First-principles data

Within r²SCAN+U, CaCuMg30O32 in P4/mmm is found to have a ⟨q_Bader⟩(Ca) of 1.48 e, a ⟨q_Bader⟩(Cu) of 1.18 e, a ⟨q_Bader⟩(Mg) of 1.74 e and a ⟨q_Bader⟩(O) of -1.72 e.
Within r²SCAN+rVV10, BaSrZnS3 in Pnma is found to have a ⟨q_Bader⟩(Ba) of 1.47 e, a ⟨q_Bader⟩(Sr) of 1.54 e, a ⟨q_Bader⟩(Zn) of 0.86 e and a ⟨q_Bader⟩(S) of -1.29 e.
Within r2SCAN, HfRu₄Sn₃ intermetallic in I4/mmm, tetragonal is found to have a ⟨q_Bader⟩(Hf) of 1.65 e, a ⟨q_Bader⟩(Ru) of -0.84 e and a ⟨q_Bader⟩(Sn) of 0.56 e.
C₇H₄N₄S in P2₁/c, monoclinic was studied in r²SCAN+rVV10, where its ⟨q_Bader⟩(C) equals 0.22 e, its ⟨q_Bader⟩(H) equals 0.23 e, its ⟨q_Bader⟩(N) equals -0.70 e and its ⟨q_Bader⟩(S) equals 0.30 e.
Within r2SCAN, the tantalum vanadium silicide TaVSi in P-62m, hexagonal is found to have a ⟨q_Bader⟩(Ta) of 0.83 e, a ⟨q_Bader⟩(V) of 0.71 e and a ⟨q_Bader⟩(Si) of -1.54 e.
Cu₄Au₃Ga₂ intermetallic in C2/m, monoclinic was studied in r2SCAN, where its ⟨q_Bader⟩(Cu) equals 0.13 e, its ⟨q_Bader⟩(Au) equals -0.51 e and its ⟨q_Bader⟩(Ga) equals 0.52 e.
the cesium potassium zinc hydride CsKZnH₄ in Cmcm, orthorhombic was studied in r2SCAN, where its ⟨q_Bader⟩(Cs) equals 0.80 e, its ⟨q_Bader⟩(K) equals 0.84 e, its ⟨q_Bader⟩(Zn) equals 0.56 e and its ⟨q_Bader⟩(H) equals -0.55 e.
the chromium nickel phosphide CrNiP in Pnma, orthorhombic was studied in r2SCAN, where its ⟨q_Bader⟩(Cr) equals 1.00 e, its ⟨q_Bader⟩(Ni) equals -0.04 e and its ⟨q_Bader⟩(P) equals -0.96 e.
Y8RuZn2 in C2/m was studied in r2SCAN, where its ⟨q_Bader⟩(Y) equals 1.09 e, its ⟨q_Bader⟩(Ru) equals -3.66 e and its ⟨q_Bader⟩(Zn) equals -2.53 e.
Within r2SCAN, Y2ZnAl2 in Immm is found to have a ⟨q_Bader⟩(Y) of 1.44 e, a ⟨q_Bader⟩(Zn) of -1.57 e and a ⟨q_Bader⟩(Al) of -0.65 e.
C26H36Al2Cl6N2 in P-1 was studied in r²SCAN+rVV10, where its ⟨q_Bader⟩(N) equals -1.44 e, its ⟨q_Bader⟩(H) equals 0.03 e, its ⟨q_Bader⟩(Al) equals 2.47 e, its ⟨q_Bader⟩(C) equals 0.07 e and its ⟨q_Bader⟩(Cl) equals -0.82 e.
Within r2SCAN, LiLaHf2N4 in Cmcm is found to have a ⟨q_Bader⟩(Li) of 0.83 e, a ⟨q_Bader⟩(La) of 1.87 e, a ⟨q_Bader⟩(Hf) of 2.37 e and a ⟨q_Bader⟩(N) of -1.86 e.
Within r2SCAN, elpasolite-type (NH₄)₂NaInF₆ is found to have a ⟨q_Bader⟩(Na) of 0.89 e, a ⟨q_Bader⟩(In) of 2.18 e, a ⟨q_Bader⟩(N) of -1.13 e, a ⟨q_Bader⟩(H) of 0.50 e and a ⟨q_Bader⟩(F) of -0.81 e.
Ag2Ga2TeSe3 in C2 was studied in r²SCAN+rVV10, where its ⟨q_Bader⟩(Ag) equals 0.29 e, its ⟨q_Bader⟩(Ga) equals 0.99 e, its ⟨q_Bader⟩(Te) equals -0.43 e and its ⟨q_Bader⟩(Se) equals -0.71 e.
Within r2SCAN, Hf₂Pt₃ intermetallic in Cmcm, orthorhombic is found to have a ⟨q_Bader⟩(Hf) of 1.89 e and a ⟨q_Bader⟩(Pt) of -1.26 e.
Within r2SCAN, Co14IrPt in P4/mmm is found to have a ⟨q_Bader⟩(Co) of 0.13 e, a ⟨q_Bader⟩(Ir) of -0.87 e and a ⟨q_Bader⟩(Pt) of -0.92 e.
Within r²SCAN+rVV10, C₂₁H₁₈O₇ in P1, triclinic is found to have a ⟨q_Bader⟩(C) of 0.31 e, a ⟨q_Bader⟩(H) of 0.10 e and a ⟨q_Bader⟩(O) of -1.18 e.
Mg₃Hf₂Zr₂ intermetallic in Cmmm, orthorhombic was studied in r2SCAN, where its ⟨q_Bader⟩(Mg) equals 0.14 e, its ⟨q_Bader⟩(Hf) equals -0.16 e and its ⟨q_Bader⟩(Zr) equals 0.01 e.
Sc3Pd2Zn9 in Immm was studied in r2SCAN, where its ⟨q_Bader⟩(Sc) equals 1.57 e, its ⟨q_Bader⟩(Pd) equals -0.91 e and its ⟨q_Bader⟩(Zn) equals -0.32 e.
Within r2SCAN, Ti3Ir2Pt in P4/mmm is found to have a ⟨q_Bader⟩(Ti) of 1.49 e, a ⟨q_Bader⟩(Ir) of -1.55 e and a ⟨q_Bader⟩(Pt) of -1.37 e.
Within r2SCAN, the silver palladium fluoride AgPdF₅ in Immm, orthorhombic is found to have a ⟨q_Bader⟩(Ag) of 1.18 e, a ⟨q_Bader⟩(Pd) of 1.77 e and a ⟨q_Bader⟩(F) of -0.59 e.
Within r2SCAN, RuOF in P41212 is found to have a ⟨q_Bader⟩(Ru) of 1.61 e, a ⟨q_Bader⟩(O) of -0.93 e and a ⟨q_Bader⟩(F) of -0.67 e.
V₄Cr₃ intermetallic in R-3m, rhombohedral was studied in r2SCAN, where its ⟨q_Bader⟩(V) equals 0.31 e and its ⟨q_Bader⟩(Cr) equals -0.41 e.
Y3BSe6 in Cmc21 was studied in r²SCAN+rVV10, where its ⟨q_Bader⟩(Y) equals 1.96 e, its ⟨q_Bader⟩(B) equals 0.84 e and its ⟨q_Bader⟩(Se) equals -1.12 e.
the iron aluminum silicide Fe₃Al₂Si₃ in P-1, triclinic was studied in r2SCAN, where its ⟨q_Bader⟩(Fe) equals -1.33 e, its ⟨q_Bader⟩(Al) equals 1.98 e and its ⟨q_Bader⟩(Si) equals 0.01 e.
Within r2SCAN, Ag₁₄AuIn intermetallic in Amm2, orthorhombic is found to have a ⟨q_Bader⟩(Ag) of 0.00 e, a ⟨q_Bader⟩(Au) of -0.48 e and a ⟨q_Bader⟩(In) of 0.55 e.
Within r2SCAN, the calcium rhodium gallium germanide Ca₂Rh₃GaGe₄ in P-4m2, tetragonal is found to have a ⟨q_Bader⟩(Ca) of 1.42 e, a ⟨q_Bader⟩(Rh) of -0.90 e, a ⟨q_Bader⟩(Ga) of 0.19 e and a ⟨q_Bader⟩(Ge) of -0.09 e.
RaF4 in R-3m was studied in r2SCAN, where its ⟨q_Bader⟩(Ra) equals 1.80 e and its ⟨q_Bader⟩(F) equals -0.45 e.
Within r2SCAN, the zirconium zinc oxide Zr₆ZnO in P-1, triclinic is found to have a ⟨q_Bader⟩(Zr) of 0.49 e, a ⟨q_Bader⟩(Zn) of -1.47 e and a ⟨q_Bader⟩(O) of -1.49 e.
Within r2SCAN, the calcium cobalt hydride Ca₂CoH₅ in I4mm, tetragonal is found to have a ⟨q_Bader⟩(Ca) of 1.45 e, a ⟨q_Bader⟩(Co) of -0.20 e and a ⟨q_Bader⟩(H) of -0.54 e.
Within r2SCAN, CaSc2AlO in P4/mmm is found to have a ⟨q_Bader⟩(Ca) of 1.24 e, a ⟨q_Bader⟩(Sc) of 1.32 e, a ⟨q_Bader⟩(Al) of -2.31 e and a ⟨q_Bader⟩(O) of -1.57 e.
Within r2SCAN, the rubidium aluminum silicide RbAlSi in P4/nmm, tetragonal is found to have a ⟨q_Bader⟩(Rb) of 0.69 e, a ⟨q_Bader⟩(Al) of 1.66 e and a ⟨q_Bader⟩(Si) of -2.35 e.